Simulation summary

According to MACE-MPA-0 (machine-learned potential), trigonal Br3Cl3La2 (P-3, #147) (2:2 superlattice) has a formation enthalpy of -2.4 eV atom⁻¹.

At the PET-OMat-S (machine-learned potential) level, monoclinic AlGa3P2Sb2 (Cm, #8) shows a formation enthalpy of -0.2 eV atom⁻¹.

According to revTPSS, orthorhombic CNTi2W2 (Imm2, #44) (remark: doubtful: it includes the strain energy of another functional's geometry) has a formation enthalpy of -0.6 eV atom⁻¹.

According to r²SCAN, monoclinic CsCu2RbS4 (C2/m, #12) (2:2 superlattice) has a formation enthalpy of -0.7 eV atom⁻¹.

According to GGA-PBEsol, MoSiC2 (P63mc) has a formation enthalpy of 0.3 eV atom⁻¹.

According to GGA-PBE, monoclinic C3Nb2Ta (Cm, #8) has a formation enthalpy of -0.2 eV atom⁻¹.

At the GGA-PBEsol level, GaInAsSb (R3m) shows a formation enthalpy of -0.2 eV atom⁻¹.

At the GGA-PBEsol level, trigonal Ag2AsBa2Bi (P-3m1, #164) (2:2 superlattice) shows a formation enthalpy of -0.7 eV atom⁻¹.

According to GGA-PBEsol, Tl2Al2SSe3 (P3m1) (remark: doubtful: it includes the strain energy of another functional's geometry) has a formation enthalpy of -0.4 eV atom⁻¹.

At the SevenNet-l3i5 (machine-learned potential) level, orthorhombic CrFeTe2 (Pmmn, #59) (2:2 superlattice) shows a formation enthalpy of 0.0 eV atom⁻¹.

At the WC level, Sc2GaN3 (Immm) (remark: doubtful: it includes the strain energy of another functional's geometry) shows a formation enthalpy of -1.6 eV atom⁻¹.

According to GGA-PBEsol, orthorhombic AuCsTe (Pmma, #51) has a formation enthalpy of -0.7 eV atom⁻¹.